First-principles data

ωB97X-D3(BJ) run on gaseous AuF3⁻, doublet, anion of: gold trifluoride finished: E_ZPE = 0.120 eV
ωB97X-D3(BJ) run on gaseous ZnH(hmds), name: (bis(trimethylsilyl)amido)hydridozinc finished: E_ZPE = 6.438 eV
ωB97X-D3(BJ) run on gaseous Ru(CO)4(NCMe)⁺, doublet, cation of: (acetonitrile)tetracarbonylruthenium finished: E_ZPE = 2.208 eV
ωB97X-D3(BJ) run on gaseous Al(CH2Ph)Cl2⁻, doublet, anion of: (benzyl)dichloroaluminium finished: E_ZPE = 3.292 eV
ωB97X-D3(BJ) run on gaseous Pt(C2H4)(CO)3⁻, doublet, in loosely held pieces, anion of: tricarbonyl(ethylene)platinum finished: E_ZPE = 2.026 eV
ωB97X-D3(BJ) run on gaseous SiHMeCl2, name: dichloro(methyl)silane finished: E_ZPE = 1.350 eV, lowest harmonic wavenumber ν̃_min = 167 cm⁻¹, highest harmonic vibrational frequency = 3160 cm⁻¹
ωB97X-D3(BJ) run on gaseous SnHI⁺, doublet, cation of: hydridoiodotin finished: E_ZPE = 0.152 eV
ωB97X-D3(BJ) run on gaseous AlMe2(NHtBu)⁻, doublet, anion of: (tert-butylamido)dimethylaluminium (remark: the ion is at best metastable) finished: E_ZPE = 5.670 eV
ωB97X-D3(BJ) run on gaseous Sn(NH2)3⁺, singlet, cation of: triamidotin (remark: a structure keeps a stray imaginary mode) finished: E_ZPE = 2.039 eV
ωB97X-D3(BJ) run on gaseous MnO, name: manganese monoxide finished: E_ZPE = 0.057 eV, harmonic vibrational frequency = 917 cm⁻¹
ωB97X-D3(BJ) run on gaseous RuMeF⁺, quartet, cation of: fluoro(methyl)ruthenium finished: E_ZPE = 1.000 eV, lowest harmonic wavenumber ν̃_min = 67 cm⁻¹, highest harmonic vibrational frequency = 3172 cm⁻¹
ωB97X-D3(BJ) run on gaseous Ta(NH2)⁻, quartet, anion of: amidotantalum finished: E_ZPE = 0.617 eV
ωB97X-D3(BJ) run on gaseous Si(nPr)(OMe)⁺, doublet, cation of: methoxo(propyl)silicon finished: E_ZPE = 3.726 eV
ωB97X-D3(BJ) run on gaseous ZnEtCl⁻, doublet, anion of: chloro(ethyl)zinc finished: E_ZPE = 1.747 eV
ωB97X-D3(BJ) run on gaseous GeCl3(acac)⁻, doublet, anion of: (acetylacetonato)trichlorogermane finished: E_ZPE = 3.152 eV
ωB97X-D3(BJ) run on gaseous Si(vinyl)Cl3⁻, doublet, anion of: trichloro(vinyl)silane finished: E_ZPE = 1.275 eV